Calculated properties

## SiO2 on 4H-SiC(1-100), Si atom (bonded to 3 C at 1.85 to 1.92 Å; 1.9 Å from the defect's centre; 5.6 Å into the 4H-SiC from the interface) at a C vacancy (charge 0; 5.6 Å into the 4H-SiC from the interface) in a stack
r2SCAN ΔSCF on HSE06 geometries results
remark: atoms' shifts narrowly missed their lab check; one small model of the interface; the frozen core made Si's shifts 12% too large in test molecules
ΔEB(Si 2p) relative to the mean EB inside the 4H-SiC without the defect: -0.60 eV

## zinc blende indium phosphide, N_P–Si_In center, charge +1, atom: Si with 1 N at 1.79 Å and 3 P at 2.34 Å, part of the defect
HSE06 ΔSCF on r2SCAN geometries results
remark: such values missed their lab check; one k-point can split like atoms by about 0.3 eV; the frozen core may make Si's shifts 10 to 20% too large
Si 2p XPS chemical shift vs. Si on the In site (q = +1): 0.21 eV